Compound; Symmetry; Case; Functional; Remark; Result
Li4AgF5; I4/mmm; -; SevenNet-l3i5 (machine-learned potential); without LO-TO splitting; maximum zone-center phonon frequency (no LO-TO splitting) 531 cm⁻¹
ordered KCl0.5Br0.5; R-3m; +1% isotropic strain within the (0001) plane; HSE06@PBE; -; calculated VBM–CBM gap 5.71 eV
ordered Nb0.75Ta0.25O2; Cmmm; -; SevenNet-0 (machine-learned potential); -; bulk modulus 218 GPa
CdZnSeTe; P3m1; -; Stillinger-Weber (force field); without LO-TO splitting; maximum zone-center phonon frequency (no LO-TO splitting) 301 cm⁻¹
AlTiNbO6; P42nm; -; DFT (PBE); doubtful: it includes the strain energy of another functional's geometry; formation enthalpy -2.84 eV/atom
Ge2STe; P4/mmm; -; DFT (PBE); -; V/N 23.8 Å3/atom
RuNi; P4/mmm; -; DFT (LDA); -; V/N 11.6 Å3/atom
H2YGaO4; Pm; -2% biaxial strain in the (001) plane; DFT (PBE); -; "strain energy 5.340 meV/atom; ⟨σ∥⟩ (tension positive) -4.104 GPa"